Simulation summary

Q: What does transition-state theory on optB88-vdW//r²SCAN+rVV10 give for the reaction [C4H12NSi]* + Mo(MeCp)(CO)2(NO) → [C4H12NSi]Mo(MeCp)(CO)(NO)* + CO (Mo(MeCp)(CO)2(NO) = dicarbonyl(methylcyclopentadienyl)(nitrosyl)molybdenum) at a full inhibitor layer of bis(dimethylamino)dimethylsilane (bound by SiMe2(NMe2)2 + H* → SiC4H12N* + C2H7N; 1.8 per nm²), less one molecule per cell, on a-Al2O3 (7.2 OH/nm²) (1.11 nm² cell, gas at 10 Pa) (remark: not checked against measurements; an unconfirmed saddle; one patch of a glass that a learned potential made; the slab has a lower form; with estimated vibrations)?
A: The log10 of the first-order rate constant for reaction of the adsorbed species, in s⁻¹, at 250 °C is -7.3.

Q: What does transition-state theory on optB88-vdW//r²SCAN+rVV10 give for the reaction MoF6 → MoF6* (between the inhibitors) at a full inhibitor layer of butylphosphonic acid (bound by BuPO3H2 → PC4H10O3* + ½ H2; 5.6 per nm²), less one molecule per cell, on bare TiN(100) (1.78 nm² cell, gas at 10 Pa) (remark: not checked against measurements; from a constrained structure, not a true saddle; the adsorbed precursor is ionized, so this holds only at about one per cell; the top may be a constrained point on the way into the layer; with estimated vibrations)?
A: The log10 of the first-order rate constant for reaction of the adsorbed species, in s⁻¹, at 400 °C is 9.2.

Task: estimate the transition-state theory on optB88-vdW//r²SCAN+rVV10 result for the reaction O-H* + MoCl5 → O-MoCl4* + HCl at a full inhibitor layer of pinacolborane (bound by HBpin + H* → BC6H12O2* + H2; 2.8 per nm²) on amorphous SiO2 with 4.1 OH per nm² (1.45 nm² cell, gas at 10 Pa) (remark: not checked against measurements; one patch of a glass that a learned potential made; the reference layer relaxed to a lower form; the slab has a lower form; with estimated vibrations).
Answer: log10 of the first-order rate constant for reaction of the adsorbed species, in s⁻¹, at 400 °C -5.5

Task: estimate the transition-state theory on rev-vdW-DF2//r²SCAN+rVV10 result for the reaction [C4H7O]* + HfCl4 → Cl* + [C4H7O]HfCl3* at a full inhibitor layer of butanal (bound by butanal → C4H7O* + ½ H2; 5.9 per nm²) on clean molybdenum (110) surface (1.54 nm² cell, gas at 10 Pa) (remark: not checked against measurements; a higher saddle may lie on the way; an unconfirmed saddle; with estimated vibrations).
Answer: log10 of the first-order rate constant for reaction of the adsorbed species, in s⁻¹, at 250 °C -6.2

Task: estimate the transition-state theory on optB88-vdW//r²SCAN+rVV10 result for the reaction [C3H7O]* + HfCp(NMe2)3 → NMe2* + [C3H7O]Hf(C5H5)(NMe2)2 (HfCp(NMe2)3 = (cyclopentadienyl)tris(dimethylamido)hafnium) at a full inhibitor layer of isopropanol (bound by iPrOH → C3H7O* + ½ H2; 4.0 per nm²) on clean tungsten (110) surface (1.48 nm² cell, gas at 10 Pa) (remark: not checked against measurements; a structure isn't fully relaxed; an inhibitor lifts off the surface, over an unknown barrier; an upper limit; from a constrained structure, not a true saddle; the true top may be higher; with estimated vibrations).
Answer: log10 of the first-order rate constant for reaction of the adsorbed species, in s⁻¹, at 250 °C -13.6

Task: estimate the transition-state theory on optB88-vdW//r²SCAN+rVV10 result for the reaction O-H* + HfCp(NMe2)3 → O-Hf(C5H5)(NMe2)2* + HNMe2 (HfCp(NMe2)3 = (cyclopentadienyl)tris(dimethylamido)hafnium) on a-HfO2 (6.7 OH/nm²) (1.19 nm² cell, gas at 10 Pa) (remark: r2SCAN+rVV10 missed its lab check on sticking probabilities; a lower path may exist; includes a rearrangement of the surface; one patch of a glass that a learned potential made).
Answer: log10 of the first-order rate constant for reaction of the adsorbed species, in s⁻¹, at 250 °C 12.8

Q: What does transition-state theory on optB88-vdW//r²SCAN+rVV10 give for the reaction [C5H7O2]* + WCl5 → Cl* + [C5H7O2]WCl4 at a full inhibitor layer of acetylacetone (enol) (bound by Hacac + NH2* → C5H7O2* + NH3; 3.4 per nm²), less one molecule per cell, on amorphous Si3N4 with surface densities of 4.3 NH2 and 4.3 NH per nm² (1.16 nm² cell, gas at 10 Pa) (remark: not checked against measurements; its edge-sharing tetrahedra may be unusually reactive; one patch of a glass that a learned potential made; the slab has a lower form; with estimated vibrations)?
A: The log10 of the first-order rate constant for reaction of the adsorbed species, in s⁻¹, at 400 °C is -13.2.

Q: What does transition-state theory on optB88-vdW//r²SCAN+rVV10 give for the reaction [C4H9S]* + Hf(OtBu)4 → OtBu* + [C4H9S]Hf(OtBu)3 (Hf(OtBu)4 = tetrakis(tert-butoxo)hafnium) at a full inhibitor layer of butanethiol (bound by BuSH → C4H9S* + ½ H2; 5.7 per nm²) on clean ruthenium (0001) surface (1.57 nm² cell, gas at 10 Pa) (remark: not checked against measurements; a surface atom is drawn up, over an unknown barrier; an inhibitor lifts off the surface, over an unknown barrier; from a constrained structure, not a true saddle; with estimated vibrations)?
A: The log10 of the first-order rate constant for reaction of the adsorbed species, in s⁻¹, at 250 °C is -62.9.

Q: What does transition-state theory on HSE06-D3(BJ)//r²SCAN+rVV10 give for the reaction MoCl5 → MoCl4* + Cl* (opening one of the surface's Si-Si bonds) on Si(100)-(2×1), with one H on each dimer atom (1.18 nm² cell, gas at 10 Pa) (remark: r2SCAN+rVV10 missed its lab check on sticking probabilities; a lower path may exist; with estimated vibrations)?
A: The log10 of the first-order rate constant for reaction of the adsorbed species, in s⁻¹, at 250 °C is 2.2.

Task: estimate the transition-state theory on optB88-vdW//r²SCAN+rVV10 result for the reaction [C6H6N]* + Ru(tmm)(CO)3 → [C6H6N]Ru(tmm)(CO)2* + CO (Ru(tmm)(CO)3 = tricarbonyl(trimethylenemethane)ruthenium) at a full inhibitor layer of aniline (bound by aniline + OH* → C6H6N* + H2O; 3.9 per nm²), less one molecule per cell, on a-Ta2O5 (4.7 OH/nm²) (1.27 nm² cell, gas at 10 Pa) (remark: not checked against measurements; from a constrained structure, not a true saddle; one patch of a glass that a learned potential made; the slab has a lower form; with estimated vibrations).
Answer: log10 of the first-order rate constant for reaction of the adsorbed species, in s⁻¹, at 250 °C -9.9

Q: What does transition-state theory on optB88-vdW//r²SCAN+rVV10 give for the reaction [C5H4N]* + RuCp2 → C5H5* + [C5H4N]Ru(C5H5)* (RuCp2 = bis(cyclopentadienyl)ruthenium) at a full inhibitor layer of pyridine (bound by pyridine → C5H4N* + ½ H2; 4.7 per nm²) on clean copper (111) surface (1.48 nm² cell, gas at 10 Pa) (remark: not checked against measurements; from a constrained structure, not a true saddle; with estimated vibrations)?
A: The log10 of the first-order rate constant for reaction of the adsorbed species, in s⁻¹, at 250 °C is -47.1.